Pd substituting for Zn in Ti2ZnN (P63/mmc) (1 in 8) was studied in HSE06 hybrid DFT, where its ΔE_sub equals -0.51 eV.
Within HSE06 hybrid DFT, S at the P position (site 1 of 4) in Al8P5Sb3 (No. 38) (substitution level 1/20) (remark: doubtful) is found to have a ΔE_sub of 0.53 eV.